Simulation summary

Calculations on cubic BP (110) covered by fcc Cu (110) with r2SCAN+rVV10 (remark: this method failed a lab check: work of separation) yield an ideal work of separation of 2.35 J m⁻².

Calculations on tetragonal SnO<sub>2</sub> (101) with a trigonal MgI<sub>2</sub> (0001) overlayer with r2SCAN+rVV10 with HSE06 band edges yield a valence band lineup (MgI<sub>2</sub> measured from SnO<sub>2</sub>) of 1.35 eV and a conduction band lineup (MgI<sub>2</sub> measured from SnO<sub>2</sub>) of 2.64 eV.

Calculations on P63/mmc Zr(0001) on Cc Cu2SiSe3(010) with r2SCAN+rVV10 (remark: this method failed a lab check: work of separation) yield an ideal work of separation of 2.83 J m⁻².

Calculations on Fm-3m Ag(111) on C2 BaTi2O5(001) with r2SCAN+rVV10 yield a minimum interfacial distance of 2.63 Å and an interfacial dipole energy of 1.81 eV.

With r2SCAN+rVV10 with HSE06 band edges, we obtain for fcc Cu (111) on top of trigonal Cs<sub>2</sub>PtC<sub>2</sub> (10-10), fit 2 (remark: this method failed a lab check: a barrier's change between two metals on one substrate) an n-type Schottky barrier height of 1.48 eV and a p-type Schottky barrier height of 0.0326 eV.

With r2SCAN+rVV10, we obtain for cubic RbCl (100) covered by cubic RbH (110), fit 2 an ideal work of separation of 0.282 J m⁻², a minimum interfacial distance of 2.86 Å and an interfacial dipole energy of 0.000333 eV.

Calculations on hexagonal PbI<sub>2</sub> (0001) covered by fcc Au (111) with r2SCAN+rVV10 (remark: this method failed a lab check: work of separation) yield an ideal work of separation of 0.426 J m⁻².

With r2SCAN+rVV10, we obtain for tetragonal MoO<sub>2</sub> (101) covered by tetragonal CuAl<sub>2</sub> (110), fit 2 an ideal work of separation of 2.30 J m⁻² and a minimum interfacial distance of 1.79 Å.

Calculations on cubic LaMg (110) covered by antifluorite Rh<sub>2</sub>P (110) with r2SCAN+rVV10 yield an ideal work of separation of 3.65 J m⁻², a minimum interfacial distance of 2.79 Å and a work function difference (Rh<sub>2</sub>P minus LaMg) of 1.49 eV.

Calculations on InSe (0001) [P-6m2] covered by monoclinic TaAs<sub>2</sub> (100) with r2SCAN+rVV10 (remark: this method failed a lab check: work of separation) yield an ideal work of separation of 0.357 J m⁻².

With derived from HSE06 and from an estimate of the branch point (r2SCAN), we obtain for monoclinic AsGe<sub>2</sub>Mg<sub>2</sub>P<sub>3</sub> (space group C2) an E<sub>BP</sub> − E<sub>CBM</sub> (shifted) of -1.329 eV.

With HSE06 + SOC, we obtain for the GeSn (Sn fraction 0.125)–SiGe (Ge fraction 0.46875) heterointerface on a (001) Ge<sub>0.9</sub>Sn<sub>0.1</sub> substrate a conduction band lineup (Si<sub>0.53125</sub>Ge<sub>0.46875</sub> measured from Ge<sub>0.875</sub>Sn<sub>0.125</sub>) of -0.233 eV, a valence band lineup (Ge<sub>0.875</sub>Sn<sub>0.125</sub> measured from Si<sub>0.53125</sub>Ge<sub>0.46875</sub>) of 0.327 eV, a calculated bandgap of Ge<sub>0.875</sub>Sn<sub>0.125</sub> of 0.280 eV and a calculated bandgap of Si<sub>0.53125</sub>Ge<sub>0.46875</sub> of 0.374 eV.

Calculations on tetragonal Sb<sub>4</sub>Ta<sub>5</sub> (space group I4/m) with DFT (r2SCAN) yield a compression modulus of 111 GPa.

Calculations on the TaSi<sub>2</sub>/Si (110) metal-semiconductor junction with DFT (r2SCAN) yield a specific interface energy γ<sub>i</sub> of 1.58 J m⁻².

With r2SCAN+rVV10, we obtain for tetragonal CuAlSe<sub>2</sub> (101) covered by cubic Mo<sub>3</sub>Ga (110) (remark: this method failed a lab check: work of separation) an ideal work of separation of 2.57 J m⁻².

With r2SCAN+rVV10 with HSE06 band edges, we obtain for cubic GaAs (110) with a tetragonal CdSiAs<sub>2</sub> (110) overlayer a valence band lineup (CdSiAs<sub>2</sub> measured from GaAs) of -0.206 eV and a conduction band lineup (CdSiAs<sub>2</sub> measured from GaAs) of -0.0584 eV.